Simulation summary

At the r²SCAN+rVV10 level, Cs7Zn12InSe16 (P1) shows an average volume per atom of 28.4 Å^3/atom. According to r2SCAN, NaLiSiB3 (R-3m) has a theoretical density of 1.80 g/cm^3, an E_compound − E_competing phases of 27 meV atom⁻¹ and an E_coh per atom of 4.49 eV atom⁻¹. At the r²SCAN+rVV10 level, Ba4Be3SiO6N2 (Pmna) shows a computed electronic band gap of 3.44 eV. At the r2SCAN level, Ag6GeO4(SO4) (I4_1/amd) shows a theoretical density of 6.55 g/cm^3, an E_compound − E_competing phases of -15 meV atom⁻¹, an E_coh per atom of 3.78 eV atom⁻¹ and a Fermi-level density of states of 0.02 per eV per atom.